Calculated properties

Q: What does DFT (r2SCAN) give for a hydrogen–silicon defect pair (Hᵢ–Si(In)) in CuAu-I ordered In₀.₅Ga₀.₅As in P-4m2, no. 115 (chemically ordered alloy)?
A: The binding energy (positive if they attract) (Si_In(+1) + H_i(+1) → Si_In–H_i(+2)) is -0.17 eV.

Task: estimate the DD-RSH-CAM result for a fluorine atom occupying an oxygen lattice site (FO) in Pr₂(HPO₃)₃·H₂O in P2₁/c, no. 14 (atomic position 4e: 0.34, 0.12, 0.8) (remark: 4f levels left out).
Answer: transition level above valence band (+1/-1) 5.75 eV and transition level below conduction band (+1/-1) 4.06 eV

Task: estimate the hybrid DFT (HSE06) result for an indium–iron defect pair (InGa–FeGa) in gallium nitride (GaN).
Answer: binding energy (positive if they attract) (Fe_Ga(0) + In_Ga(0) + h⁺ → Fe_Ga–In_Ga(+1)) 0.07 eV, binding energy (positive if they attract) (Fe_Ga(0) + In_Ga(0) → Fe_Ga–In_Ga(0)) 0.02 eV and binding energy (positive if they attract) (Fe_Ga(-1) + In_Ga(0) → Fe_Ga–In_Ga(-1)) 0.02 eV

Task: estimate the hybrid DFT (HSE06) result for a vacant barium site (VBa) in BaRh₂Si₉ in C2/c, no. 15.
Answer: transition level above valence band (0/-1) 0.00 eV, transition level below conduction band (0/-1) 0.34 eV, transition level above valence band (-1/-2) 0.01 eV and transition level below conduction band (-1/-2) 0.33 eV

Task: estimate the r2SCAN+U+rVV10 result for Tl₂Co₃F₈ in C2/m, no. 12.
Answer: shortest contact between layers 2.92 Å

Q: What does hybrid DFT (HSE06) give for the (001) surface plane of CdZnTeSe in Cc, no. 9 (terminated by Zn (out of CdZn), with TeSe beneath, from the bulk band edges)?
A: The electron affinity is 3.93 eV.

Q: What does DFT (r2SCAN) give for the (010) surface plane of RuP₂O₇ in P-1, no. 2 (PO-terminated, with O and O beneath and, on the other side, O-terminated, with O beneath)?
A: The mean surface energy is 1.14 J/m², the filled surface states above valence top is 0.35 eV, the empty surface states below conduction bottom is 0.13 eV and the mean tensile surface stress averaged over directions is -0.7 N/m.

Task: estimate the DD-RSH-CAM result for a zirconium-on-barium antisite defect (ZrBa) in BaZrN₂ in P4/nmm, no. 129 (remark: further charges may be stable).
Answer: transition level above valence band (+2/+1) 2.35 eV, transition level below conduction band (+2/+1) 0.02 eV, transition level above valence band (+1/0) 2.37 eV and transition level below conduction band (+1/0) 0.00 eV

Q: What does r2SCAN+rVV10 give for the (100) surface plane of In₂SiS₃ in P-1, no. 2 (In-terminated, with S beneath)?
A: The outer atoms move out from slab middle (In) is -0.58 Å.

Task: estimate the r2SCAN with HSE06 band edges result for C on N's site in SiN2 in Pa-3 (remark: further charges may be stable).
Answer: emission width at 300 K (electron capture at charge 0) 0.62 eV

Q: What does DFT (r2SCAN) give for the (11-1) surface of PdAu2F8 in P21/c (ending in half a plane of F over F (out of AuF), Au (out of AuF), half a plane of F and F)?
A: The filled surface states above valence top is 0.55 eV, the empty surface states below conduction bottom is 0.49 eV and the tensile surface stress averaged over directions is 0.2 N/m.

Task: estimate the r2SCAN with HSE06 band edges result for a nitrogen atom occupying a bismuth lattice site (NBi) in Zr₂Pt₂GaBi in I-42d, no. 122.
Answer: transition level above valence band (0/-1) 0.20 eV, transition level below conduction band (0/-1) 1.04 eV, transition level above valence band (-1/-2) 0.49 eV, transition level below conduction band (-1/-2) 0.75 eV, transition level above valence band (-2/-3) 0.95 eV and transition level below conduction band (-2/-3) 0.30 eV

Task: estimate the DFT (r2SCAN) result for the (001) surface of monoclinic AlNbO4 in C2/m (ending in 2 O over Al).
Answer: calculated gap at face 3.63 eV

Task: estimate the hybrid DFT (HSE06) result for interstitial oxygen (Oᵢ) in Sr₄Nb₂O₉ in P6₃/m, no. 176 (remark: further charges may be stable).
Answer: transition level above valence band (0/-2) 2.70 eV and transition level below conduction band (0/-2) 2.72 eV

Task: estimate the r2SCAN+rVV10 with HSE06 band edges result for a chlorine atom occupying a sulfur lattice site (ClS) in strontium trisulfide (SrS₃) in Aea2, no. 41 (8b site (0.14, 0.17, 0.64)) (remark: further charges may be stable).
Answer: emission width at 300 K (electron capture at charge 0) 0.40 eV

Q: What does r2SCAN+rVV10 give for the (100) surface plane of C₂H₂₀CuLi₂N₆O₂₂P₆ in P-1, no. 2 (H₂O-terminated, with O beneath)?
A: The moment within spheres of topmost atoms (Cu) is 0.75 μB.

Task: estimate the DD-RSH-CAM result for the hydrogen interstitial (Hᵢ) in InSbSe in Pm, no. 6.
Answer: transition level above valence band (+1/-1) 1.08 eV and transition level below conduction band (+1/-1) 0.52 eV

Task: estimate the DFT (r2SCAN) result for a neutral vacant sodium site (VNa) in clathrate-I Na₄Si₂₃ (2a site (0, 0, 0), Na-rich conditions).
Answer: unrelaxed formation energy 0.50 eV

Q: What does DFT (r2SCAN) give for the (111) surface plane of full-Heusler ScNi₂Sn (terminated by half a plane of Sc, with Ni beneath)?
A: The outer atoms move out from slab middle (Sc) is -0.14 Å.

Q: What does DFT (r2SCAN) give for the (10-10) surface plane of omega-phase zirconium (terminated by half a plane of Zr, with Zr beneath)?
A: The surface energy is 2.00 J/m².
In the lab, Zr (α (hcp), P63/mmc) shows a mean surface energy of 1.9 J/m².

Task: estimate the hybrid DFT (HSE06) result for Ca on Al's site next to Cl on O's site in alpha-Al2O3 in R-3c.
Answer: binding energy (positive if they attract) (Fermi level at the valence band's top) 0.29 eV, binding energy (positive if they attract) (Fermi level at mid-gap) 1.02 eV and binding energy (positive if they attract) (between neutral defects) 8.14 eV

Task: estimate the r2SCAN with HSE06 band edges result for Li on Zn's site in Y2ZnS4 in Pnma (remark: further charges may be stable).
Answer: zero phonon line (electron capture at charge 0) 2.95 eV, relaxation energy (electron capture at charge 0) 0.59 eV, mean phonon energy (electron capture at charge 0) 29 meV, lower bound on the Huang Rhys factor (electron capture at charge 0) 20.7, classical barrier to nonradiative capture (electron capture at charge 0) 2.34 eV and emission peak if radiative (electron capture at charge 0) 2.35 eV

Q: What does DFT (r2SCAN) give for a dilute B solute on O's site in Ba2IrO4 in I4/mmm?
A: The heat of solution at saturation is 5.47 eV and the change of volume is 8.7 Å³ per solute atom.

Q: What does DFT (r2SCAN) give for a hafnium–carbon defect pair (HfIn–CO) in bixbyite indium oxide (remark: C_O–Hf_In(+7) may not be converged; the host may rearrange around C_O–Hf_In(+5); C_O–Hf_In(+5) may not be converged)?
A: The transition level above valence band (+7/+5) is 0.13 eV.

Task: estimate the r2SCAN with HSE06 band edges result for interstitial nitrogen (Nᵢ) in BeGeN₂ in I-42d, no. 122 (in equilibrium with the competing phases the host would decompose into).
Answer: formation energy with Fermi level at valence band top (charge +3) 3.79 eV, formation energy with Fermi level at valence band top (charge +2) 3.66 eV, formation energy with Fermi level at valence band top (charge +1) 4.26 eV, formation energy with Fermi level at valence band top (charge 0) 6.40 eV and formation energy with Fermi level at valence band top (charge -1) 9.31 eV

Q: What does RPA+ on HSE06's orbitals give for cobalt hopping between interstitial positions in silicon carbide (SiC) (3C, charge state +1, unpaired electrons: 2) (remark: this method missed its lab check)?
A: The migration barrier (in all three dimensions) is 2.27 eV.

Q: What does DFT (r2SCAN) give for the (001) surface plane of rubidium magnesium phosphate (RbMgPO₄) in Pnma, no. 62 (O-terminated, with Rb beneath, from the bulk band edges)?
A: The ionization energy is 5.66 eV.

Task: estimate the DFT (r2SCAN) result for the (001) surface plane of LaPdGa in Pnma, no. 62 (Ga-terminated, with Pd beneath).
Answer: surface energy 1.24 J/m²

Task: estimate the hybrid DFT (HSE06) result for the (111) surface plane of Ba₃Ga₂N₄ in Pnna, no. 52 (Ba-terminated, with Ga and N beneath, from the bulk band edges).
Answer: ionization energy 2.48 eV

Q: What does DFT (r2SCAN) give for the (101) surface plane of ZrMn₄Al₈ in I4/mmm, no. 139 (terminated by half a plane of Al, with ZrMn₂Al₂ beneath)?
A: The work function is 4.23 eV.

Task: estimate the r2SCAN with HSE06 band edges result for Li on Ca's site in CaAu2O4 in I41/a (remark: further charges may be stable).
Answer: transition level above valence band (0/-1) 0.66 eV and transition level below conduction band (0/-1) 2.69 eV

Task: estimate the r2SCAN+U result for the (010) surface plane of Bi₃FeO₆ in Cmc2₁, no. 36 (terminated by 2 O, with O beneath).
Answer: outer atoms move out from slab middle (O) -0.11 Å